We ran PBE0 on Cs2W3O9(TeO3) (#173) and found that its elastic constant C33 is 41.7 GPa, its elastic constant C44 is 15.0 GPa and its elastic constant C66 is 42.7 GPa.

We ran r²SCAN+D4 on C15 TaV2 (Fd-3m) and found that its elastic constant C33 is 271 GPa, its elastic constant C44 is 26.3 GPa and its elastic constant C66 is 26.3 GPa.

In the lab, Pb (Fm-3m) shows a C44 of 14.4 GPa (fcc, single crystal, 298 K). When face-centered cubic Pb is calculated with AM05, the elastic constant C33 is 54.0 GPa, the elastic constant C44 is 20.1 GPa and the elastic constant C66 is 20.1 GPa.

When BaSO4 (Pnma) is calculated with GGA-PBE, the elastic constant C33 is 91.2 GPa, the elastic constant C44 is 0.8 GPa and the elastic constant C66 is 16.5 GPa.